compound & symmetry & case & functional & tensile surface stress averaged over directions [N/m] \\
\hline
Ba6Ge5N2(011) surface & #59 & top layer half a layer of Ba, then Ge & r2SCAN meta-GGA & 0.3 \\
CsCl-type RuSi(110) surface & #221 & top layer RuSi, then RuSi & r2SCAN meta-GGA & 5.2 \\
BeCdS2(102) surface & #122 & top layer S, then Cd2Be2S2 & r2SCAN meta-GGA & 0.1 \\
BiCuCa(10-10) surface & #194 & top layer Cu (out of CuBi), then Bi (out of CuBi) and 2 Ca & r2SCAN+rVV10 & -0.2 \\
BaCaSiS4 & P21/m & (010) surface, ending in half a plane of S over BaCaSiS2 & r2SCAN+rVV10 & 0.1 \\
AuCaSb(10-11) surface & #194 & top layer half a layer of Ca, then Au & r2SCAN meta-GGA & 0.3 \\
ordered GeTe0.875Se0.125(11-20) surface & #160 & top layer half a layer of Ge2Te4, then Ge & r2SCAN+rVV10 & 0.2 \\
In2Zn3O6(001) surface & #11 & top layer 3 O, then 3 Zn & r2SCAN meta-GGA & 3.0 \\
GeMoO4(110) surface & #109 & top layer half a layer of O, then half a layer of O and GeMo & r2SCAN meta-GGA & -1.5 \\
VCrB3 & Cmcm & (010) surface, ending in Cr over B & r2SCAN meta-GGA & -1.5 \\
Ru2SmB2(111) surface & #70 & top layer Sm, then B & r2SCAN meta-GGA & 1.4 \\
Zr3C2N(10-11) surface & #164 & top layer half a layer of N, then Zr & r2SCAN meta-GGA & -0.2 \\
Al3La2Ge4(101) surface & #64 & top layer La, then Ge & r2SCAN meta-GGA & 0.9 \\
ErCu4Al8 & I4/mmm & (110) surface, ending in half a plane of ErCu2 over 2 Al & r2SCAN meta-GGA & 1.0 \\
Sn4Cu4Dy3(011) surface & #71 & top layer DyCu, then Sn & r2SCAN meta-GGA & -0.3 \\
hcp Y(10-11) surface & - & top layer Y, then Y & r2SCAN meta-GGA & 0.5 \\